{"compound": "amorphous In-Ga-Zn-O (In:Ga:Zn = 2:1:3)", "system": "In atom (with a share of the trapped electrons; neighbours O at 2.15, 2.22, 2.23 and 2.39 Å; nearest metal Zn at 2.69 Å; 3.71 Å from the defect) at an O vacancy (charge 0; the missing O was bonded to 3 In and 1 Zn; nearest metals In at 2.2 Å, In at 2.3 Å, Zn at 2.4 Å, Zn at 3.2 Å and Zn at 3.2 Å)", "method": "r²SCAN", "remark": "such values missed their lab check, which had only other elements; a learned potential made the glass; it may ionize in a larger cell; includes a lasting rearrangement of the glass", "quadrupole coupling C_Q of ¹¹⁵In [MHz]": -244, "field-gradient asymmetry η": 0.72}
{"compound": "amorphous In2O3", "system": "In atom (bonded to 6 O; to 5 O without the defect; 3.45 Å from the defect) at an O vacancy (charge +2; the missing O was bonded to 3 In; nearest metals In at 2.2 Å, In at 2.3 Å, In at 2.4 Å, In at 3.1 Å and In at 3.2 Å)", "method": "LAK on r2SCAN geometries", "remark": "such values missed their lab check, which had only other elements; a learned potential made the glass", "quadrupole coupling C_Q of ¹¹⁵In [MHz]": 253}
{"compound": "amorphous In-Ga-Zn-O (In:Ga:Zn = 3:2:1)", "system": "In atom (bonded to 6 O; 3.78 Å from the defect) at an O vacancy holding one H (charge -1; as H on metal; the missing O was bonded to 2 In, 1 Ga and 1 Zn; nearest metals Ga at 1.6 Å, In at 2.1 Å, In at 2.2 Å, Zn at 2.9 Å and Zn at 3.0 Å)", "method": "LAK on r2SCAN geometries", "remark": "such values missed their lab check, which had only other elements; a learned potential made the glass; it may ionize in a larger cell; metals trap two of the electrons, and in HSE06 such forms are almost never as stable as charge +1; the sign means little, as η is near 1", "quadrupole coupling C_Q of ¹¹⁵In [MHz]": 199}
{"compound": "amorphous ternary oxide containing indium and zinc in a mole ratio of 2 to 1", "system": "In atom (bonded to 5 O; to 6 O without the defect; 2.48 Å from the defect) at an O vacancy holding one H (charge -1; as H on metal; the missing O was bonded to 3 In; nearest metals In at 1.7 Å, In at 2.3 Å, In at 2.5 Å, In at 3.0 Å and In at 3.0 Å)", "method": "HSE06 on r2SCAN geometries", "remark": "such values missed their lab check, which had only other elements; a learned potential made the glass; the structure isn't a minimum in HSE06; it may ionize in a larger cell; metals trap two of the electrons, and in HSE06 such forms are almost never as stable as charge +1", "quadrupole coupling C_Q of ¹¹⁵In [MHz]": -320}
{"compound": "amorphous In-Ga oxide (In:Ga = 2:1)", "system": "In atom (bonded to 5 O at 2.06 to 2.24 Å), defect-free, quenched sample 7", "method": "LAK on r2SCAN geometries", "remark": "such values missed their lab check, which had only other elements; a learned potential made the glass", "quadrupole coupling C_Q of ¹¹⁵In [MHz]": 223}
{"compound": "amorphous ternary oxide containing indium and zinc in a mole ratio of 5 to 1", "system": "In atom (bonded to 5 O; 2.26 Å from the defect) at an O vacancy with one H 4.1 Å away (charge +1; as H on metal; the missing O was bonded to 4 In; the metals nearest to the vacant site are In at 2.2 Å, In at 2.3 Å, In at 2.5 Å, In at 2.7 Å and Zn at 2.9 Å)", "method": "LAK on r2SCAN geometries", "remark": "such values missed their lab check, which had only other elements; a learned potential made the glass", "quadrupole coupling C_Q of ¹¹⁵In [MHz]": -195}
{"compound": "amorphous ternary oxide containing indium and gallium in a mole ratio of 3 to 1", "system": "In atom (with a share of the trapped electrons; neighbours O at 2.13, 2.14 and 2.24 Å; nearest metal In at 2.78 Å; 1.3 Å from the defect) at an O vacancy with one H 2.3 Å away (charge -1; as H on metal; the missing O was bonded to 3 In; the metals nearest to the vacant site are In at 1.3 Å, In at 2.0 Å, In at 2.5 Å, In at 3.7 Å and In at 3.8 Å)", "method": "r²SCAN", "remark": "such values missed their lab check, which had only other elements; a learned potential made the glass; the structure isn't a minimum in HSE06; it may ionize in a larger cell; metals trap two of the electrons, and in HSE06 such forms are almost never as stable as charge +1", "quadrupole coupling C_Q of ¹¹⁵In [MHz]": 260, "field-gradient asymmetry η": 0.65}
{"compound": "amorphous In-Ga-Zn-O (In:Ga:Zn = 4:1:1)", "system": "In atom (bonded to 5 O and 1 H; to 5 O without the defect; 1.99 Å from the defect) at an O vacancy with one H 3.5 Å away (charge -1; as H on metal; the missing O was bonded to 2 In and 1 Ga; the metals nearest to the vacant site are In at 1.7 Å, In at 1.8 Å, In at 2.1 Å, In at 3.0 Å and In at 3.6 Å)", "method": "r²SCAN", "remark": "such values missed their lab check, which had only other elements; a learned potential made the glass; it may ionize in a larger cell; metals trap two of the electrons, and in HSE06 such forms are almost never as stable as charge +1", "quadrupole coupling C_Q of ¹¹⁵In [MHz]": -139, "field-gradient asymmetry η": 0.81}
{"compound": "amorphous In-Ga-Zn-O (In:Ga:Zn = 3:1:1)", "system": "In atom (bonded to 6 O at 2.09 to 2.40 Å), pristine, quenched model 6", "method": "LAK on r2SCAN geometries", "remark": "such values missed their lab check, which had only other elements; a learned potential made the glass", "quadrupole coupling C_Q of ¹¹⁵In [MHz]": -162}
{"compound": "amorphous In-Zn oxide (In:Zn = 1:1)", "system": "In atom (bonded to 5 O; to 6 O without the defect; 2.34 Å from the defect) at an O vacancy (charge +2; the missing O was bonded to 2 In and 2 Zn; nearest metals Zn at 2.1 Å, In at 2.3 Å, Zn at 2.5 Å, In at 3.0 Å and In at 3.6 Å)", "method": "r²SCAN", "remark": "such values missed their lab check, which had only other elements; a learned potential made the glass; includes a lasting rearrangement of the glass", "quadrupole coupling C_Q of ¹¹⁵In [MHz]": 297, "field-gradient asymmetry η": 0.47}
{"compound": "amorphous In-Ga-Zn-O (In:Ga:Zn = 2:1:2)", "system": "In atom (bonded to 6 O; to 7 O without the defect; 3.72 Å from the defect) at interstitial H (charge +1; as a hydroxyl; nearest metals Zn at 2.5 Å, Zn at 2.6 Å, In at 2.8 Å, In at 2.8 Å and In at 3.2 Å)", "method": "r²SCAN", "remark": "such values missed their lab check, which had only other elements; a learned potential made the glass; includes a lasting rearrangement of the glass; the sign means little, as η is near 1", "quadrupole coupling C_Q of ¹¹⁵In [MHz]": 225, "field-gradient asymmetry η": 0.94}
{"compound": "amorphous In-Ga oxide (In:Ga = 1:2)", "system": "In atom (bonded to 5 O; to 6 O without the defect; 3.54 Å from the defect) at an O vacancy (charge 0; the missing O was bonded to 2 Ga; nearest metals Ga at 1.6 Å, Ga at 1.7 Å, Ga at 2.6 Å, In at 3.3 Å and In at 3.5 Å)", "method": "LAK on r2SCAN geometries", "remark": "such values missed their lab check, which had only other elements; a learned potential made the glass", "quadrupole coupling C_Q of ¹¹⁵In [MHz]": 284}
{"compound": "amorphous In-Ga-Zn oxide (In:Ga:Zn = 5:1:3)", "system": "In atom (bonded to 6 O; to 5 O without the defect; 3.72 Å from the defect) at an O vacancy (charge +2; the missing O was bonded to 2 In and 2 Zn; nearest metals Zn at 2.4 Å, In at 2.6 Å, Zn at 2.6 Å, In at 2.7 Å and In at 3.3 Å)", "method": "HSE06 on r2SCAN geometries", "remark": "such values missed their lab check, which had only other elements; a learned potential made the glass; includes a lasting rearrangement of the glass; the sign means little, as η is near 1", "quadrupole coupling C_Q of ¹¹⁵In [MHz]": 385}
{"compound": "amorphous InGaZnO4", "system": "In atom (bonded to 6 O; 3.64 Å from the defect) at an O vacancy holding one H (charge -1; as H on metal; the missing O was bonded to 1 In and 2 Ga; nearest metals Ga at 1.7 Å, Ga at 1.8 Å, In at 2.4 Å, Zn at 2.8 Å and Zn at 3.2 Å)", "method": "r²SCAN", "remark": "such values missed their lab check, which had only other elements; a learned potential made the glass; metals trap two of the electrons, and in HSE06 such forms are almost never as stable as charge +1", "quadrupole coupling C_Q of ¹¹⁵In [MHz]": -133, "field-gradient asymmetry η": 0.81}
{"compound": "amorphous In-Ga-Zn-O (In:Ga:Zn = 5:1:6)", "system": "In atom (bonded to 4 O; to 5 O without the defect; 2.37 Å from the defect) at an O vacancy (charge 0; the missing O was bonded to 2 In and 1 Ga; nearest metals In at 1.6 Å, Ga at 1.7 Å, In at 2.4 Å, Zn at 3.3 Å and In at 3.6 Å)", "method": "HSE06 on r2SCAN geometries", "remark": "such values missed their lab check, which had only other elements; a learned potential made the glass; it may ionize in a larger cell", "quadrupole coupling C_Q of ¹¹⁵In [MHz]": -239}
{"compound": "amorphous In-Ga-Zn-O (In:Ga:Zn = 10:1:1)", "system": "In atom (neighbours O at 2.09, 2.10, 2.14, 2.17 and 2.49 Å; nearest metal Zn at 3.22 Å; 1.8 Å from the defect) at an O vacancy (charge +2; the missing O was bonded to 3 In; nearest metals In at 1.8 Å, In at 2.4 Å, In at 2.5 Å, In at 3.2 Å and In at 3.3 Å)", "method": "LAK on r2SCAN geometries", "remark": "such values missed their lab check, which had only other elements; a learned potential made the glass", "quadrupole coupling C_Q of ¹¹⁵In [MHz]": -220, "field-gradient asymmetry η": 0.37}